First-principles data

Calculations on P at the Σ13 (320)[001] STGB in fcc Cu (solute coverage of one atom per 0.69 nm²) with PBEsol (remark: only its sign in r2SCAN was checked against measurements) yield a Rice-Wang strengthening energy per solute atom (positive = strengthening, negative = embrittling), solute in its most stable site on either fracture surface of -0.64 eV. Calculations on Mn substituting for Ni at the (111) twin boundary in MnP-type NiSi (one solute atom per 1.14 nm²) with PBEsol (remark: not checked against measurements; the cut leaves faces that lie above the crystal's plain ones) yield a free-surface minus interface segregation energy per solute atom (Rice-Wang, negative = embrittling), with the solute at its as-cleaved surface site of 0.49 eV. With RPBE+D4, we obtain for interstitial F at the coincidence interface of tetragonal MoSi2(110) with two sheets of graphene (one solute in every 0.71 nm², 4:13 surface cells coincident, 13.9° twist, graphene lattice strained by 2.1% and 1.8%) (remark: the same calculation in r2SCAN missed its lab check; an idealized interface, with no sites tried inside the graphene) a W_sep(with solute) − W_sep(clean) per solute atom (Rice-Wang, solute on the graphene fracture surface) of 2.01 eV. With PBEsol, we obtain for Cl at the Σ5 symmetric tilt grain boundary with [001] tilt axis and (310) GB plane in bcc W (solute coverage of one atom per 0.79 nm²) (remark: only its sign in r2SCAN was checked against measurements) a free-surface minus interface segregation energy per solute atom (Rice-Wang, negative = embrittling), with the solute at its as-cleaved surface site of -4.55 eV. Calculations on interfacial Nb in the Mo(110)/N-TaN(0001) coincidence interface (N-terminated TaN, WC structure type) (one solute atom per 1.05 nm², with TaN strained 1.4% and -0.7% to fit a 15:14 surface-cell match at 0.4° rotation) with r2SCAN (remark: this method missed its lab check; an idealized interface, with no sites tried inside the TaN; the fracture surfaces are metastable) yield a Rice-Wang change in work of separation per solute atom, solute on the Mo fracture surface (negative if embrittling) of 0.46 eV and a Δ(2γ_int), solute on the Mo fracture surface of 0.07 J/m². With r2SCAN+rVV10, we obtain for W at the coincidence interface of Cu(111) with two sheets of graphene (one solute in every 0.66 nm², 12:13 surface cells coincident, 16.1° twist, graphene lattice strained by -1.5% and -1.5%) (remark: the same calculation in r2SCAN missed its lab check; an idealized interface, with no sites tried inside the graphene) a Rice-Wang change in work of separation per solute atom, solute on the Cu fracture surface (negative if embrittling) of 0.00 eV and a Δ(2γ_int), solute on the Cu fracture surface of 0.00 J/m². Calculations on interfacial Ca in the Cu(111)/Si3N4(0001) coincidence interface (beta polymorph of Si3N4) (one solute atom per 0.50 nm², with Si3N4 strained -0.3% and -0.3% to fit a 9:1 surface-cell match at 0° rotation) with RPBE (remark: the same calculation in r2SCAN missed its lab check; an idealized interface, with no sites tried inside the Si3N4; the conductor would break within itself first; the fracture surfaces are metastable; includes a transfer of charge that parted faces wouldn't have) yield a change in ideal work of separation per segregant atom, Rice-Wang thermodynamic model, segregant on the Si3N4 fracture surface (negative if embrittling) of -1.46 eV. With r2SCAN, we obtain for Ni at an Al site of the [001] Σ5 (310) symmetric tilt grain boundary in θ-CuAl2 (solute coverage of one atom per 0.91 nm²) (remark: not checked against measurements) a Rice-Wang strengthening energy per solute atom (positive = strengthening, negative = embrittling), solute in its most stable site on either fracture surface of 0.44 eV, a change in work of separation per unit area (solute at its most stable site on either fracture surface) of 0.08 J/m² and an E_seg^FS (substitutional in bulk CuAl2 → lowest-energy site on either fracture surface, negative = bound) of -0.51 eV. With r2SCAN, we obtain for ruthenium segregated at the Cu(111)∥W(110) coincidence interface (area per solute 1.11 nm², surface cell ratio 10:8, relative rotation 5.3°, residual W strain -0.3% / -2.3%) (remark: this method missed its lab check; an idealized interface, with no sites tried inside the W; the conductor would break within itself first) a Rice-Wang change in work of separation per solute atom, solute on the Cu fracture surface (negative if embrittling) of 1.15 eV and a Δ(2γ_int), solute on the Cu fracture surface of 0.17 J/m². With r2SCAN, we obtain for Nb segregant at the Ti-terminated Rh(111)/TiN(111) coincidence interface (one solute atom per 1.00 nm², with TiN strained -0.4% and -0.4% to fit a 16:13 surface-cell match at 13.9° rotation) (remark: this method missed its lab check; an idealized interface, with no sites tried inside the TiN; the conductor would break within itself first) a Rice-Wang change in work of separation per solute atom, solute on the Rh fracture surface (negative if embrittling) of -0.51 eV and a Δ(2γ_int), solute on the Rh fracture surface of -0.08 J/m². With r2SCAN, we obtain for S substituting for Ti at the coincidence interface of C54 TiSi2(001) with N-terminated wurtzite AlN(000-1) (solute coverage of one atom per 0.79 nm², surface unit cells matched 4:9, relative rotation 0.1°, 2.5% and 1.9% strain on AlN, a < b < c setting) (remark: this method missed its lab check; an idealized interface, with no sites tried inside the AlN; may depend strongly on the coverage; the conductor would break within itself first; the fracture surfaces are metastable) a change in ideal work of separation per segregant atom, Rice-Wang thermodynamic model, segregant on the TiSi2 fracture surface (negative if embrittling) of -3.07 eV and a W_sep(segregated) − W_sep(clean) per unit area, solute on the TiSi2 fracture surface of -0.63 J/m². Calculations on Rh (fcc) sigma-9 (114)[1-10] symmetric tilt boundary containing Mg (solute coverage of one atom per 1.23 nm²) with RPBE (remark: only its sign in r2SCAN was checked against measurements; the fracture surfaces are metastable) yield a Rice-Wang strengthening energy per solute atom (positive = strengthening, negative = embrittling), solute in its most stable site on either fracture surface of -0.20 eV. Calculations on Sb at the Σ13 (431)[-111] STGB in bcc Mo (solute coverage of one atom per 1.01 nm²) with PBEsol (remark: only its sign in r2SCAN was checked against measurements) yield a Rice-Wang strengthening energy per solute atom (positive = strengthening, negative = embrittling), solute in its most stable site on either fracture surface of -2.42 eV. With PBEsol, we obtain for Ru replacing Sc at the coincidence interface of Al3Sc(111) with O-terminated α-quartz SiO2(0001) (one solute atom per 0.87 nm², with SiO2 strained 1.7% and 1.7% to fit a 3:4 surface-cell match at 30° rotation) (remark: the same calculation in r2SCAN missed its lab check; an idealized interface, with no sites tried inside the SiO2; the partner has distorted; a lower structure may exist; the conductor would break within itself first; the fracture surfaces are metastable; the bare oxygen-rich face may have a lower form) a change in ideal work of separation per segregant atom, Rice-Wang thermodynamic model, segregant on the Al3Sc fracture surface (negative if embrittling) of -0.65 eV. Calculations on Ta_Al at the Σ3 (112)[1-10] STGB in CsCl-type RhAl (solute coverage of one atom per 0.87 nm²) with RPBE (remark: not checked against measurements) yield a free-surface minus interface segregation energy per solute atom (Rice-Wang, negative = embrittling), with the solute at its as-cleaved surface site of 0.60 eV. Calculations on the Mo_Si substitutional defect at the (131) twin boundary in C54-type TiSi2 (one solute per 0.73 nm² of boundary, lattice parameters ordered a < b < c) with RPBE (remark: not checked against measurements) yield a free-surface minus interface segregation energy per solute atom (Rice-Wang, negative = embrittling), with the solute at its as-cleaved surface site of 0.25 eV. Calculations on Cu substituting for Si at the coincidence interface of Si-terminated CoSi2(111) with Ru(0001) (one solute atom per 0.86 nm², matched at 7:13 surface cells, rotated by 5.2°, Ru strained by 2% and 2%) with PBEsol (remark: the same calculation in r2SCAN missed its lab check; an idealized interface, with no sites tried inside the Ru; the conductor would break within itself first) yield a change in ideal work of separation per segregant atom, Rice-Wang thermodynamic model, segregant on the CoSi2 fracture surface (negative if embrittling) of 0.23 eV. Calculations on La at the coincidence interface of Cu(111) with Ru(0001) (one solute atom per 0.72 nm², matched at 13:12 surface cells, rotated by 16.1°, Ru strained by -2.7% and -2.7%) with r2SCAN (remark: this method missed its lab check; an idealized interface, with no sites tried inside the Ru; the conductor would break within itself first) yield a Rice-Wang change in work of separation per solute atom, solute on the Cu fracture surface (negative if embrittling) of -2.08 eV and a Δ(2γ_int), solute on the Cu fracture surface of -0.46 J/m². With r2SCAN, we obtain for the Cu-for-Ni substitution at the coincidence interface of Ta-terminated TaN(0001) (WC structure type) on Pnma NiSi(010) (one solute atom per 1.42 nm², with TaN strained 3.5% and -3% to fit a 5:19 surface-cell match at 7.4° rotation) (remark: this method missed its lab check; an idealized interface, with no sites tried inside the TaN; the host has moments that may be an artifact; the conductor would break within itself first) a change in ideal work of separation per segregant atom, Rice-Wang thermodynamic model, segregant on the NiSi fracture surface (negative if embrittling) of -0.24 eV and a W_sep(segregated) − W_sep(clean) per unit area, solute on the NiSi fracture surface of -0.03 J/m². Calculations on Co impurity at the Σ7 (321)[-111] symmetric tilt grain boundary of face-centered cubic Ir (solute coverage of one atom per 0.83 nm²) with r2SCAN (remark: only its sign was checked against measurements) yield a Rice-Wang strengthening energy per solute atom (positive = strengthening, negative = embrittling), solute in its most stable site on either fracture surface of -0.70 eV and a change in work of separation per unit area (solute at its most stable site on either fracture surface) of -0.14 J/m². With r2SCAN, we obtain for Mn on the Sc site at the coincidence interface between Al3Sc(111) and Ti-terminated TiN(111) (one solute atom per 0.87 nm², with TiN strained -3.4% and -3.4% to fit a 1:4 surface-cell match at 0° rotation) (remark: this method missed its lab check; an idealized interface, with no sites tried inside the TiN; the conductor would break within itself first) a change in ideal work of separation per segregant atom, Rice-Wang thermodynamic model, segregant on the TiN fracture surface (negative if embrittling) of 2.14 eV and a W_sep(segregated) − W_sep(clean) per unit area, solute on the TiN fracture surface of 0.40 J/m². With r2SCAN, we obtain for Ge at the Mo(110)/TiN(111) coincidence interface with Ti-terminated TiN (one solute atom per 0.98 nm², with TiN strained 0.2% and -2.7% to fit a 14:13 surface-cell match at 0.8° rotation) (remark: this method missed its lab check; an idealized interface, with no sites tried inside the TiN) a change in ideal work of separation per segregant atom, Rice-Wang thermodynamic model, segregant on the TiN fracture surface (negative if embrittling) of -0.25 eV and a W_sep(segregated) − W_sep(clean) per unit area, solute on the TiN fracture surface of -0.04 J/m². With r2SCAN, we obtain for Cr segregant at the Ti-terminated Ir(111)/TiN(111) coincidence interface (one solute atom per 1.02 nm², with TiN strained 0.8% and 0.8% to fit a 16:13 surface-cell match at 13.9° rotation) (remark: this method missed its lab check; an idealized interface, with no sites tried inside the TiN; the conductor would break within itself first) a Rice-Wang change in work of separation per solute atom, solute on the Ir fracture surface (negative if embrittling) of -0.36 eV and a Δ(2γ_int), solute on the Ir fracture surface of -0.06 J/m². Calculations on Sc segregant at the Al-terminated Cu(111)/α-Al2O3(0001) coincidence interface (one solute atom per 0.72 nm², with Al2O3 strained -4.2% and -4.2% to fit a 13:4 surface-cell match at 13.9° rotation) with PBEsol (remark: the same calculation in r2SCAN missed its lab check; an idealized interface, with no sites tried inside the Al2O3; the cell's two interfaces act on each other across the thin layer; the fracture surfaces are metastable) yield a Rice-Wang change in work of separation per solute atom, solute on the Cu fracture surface (negative if embrittling) of 1.80 eV.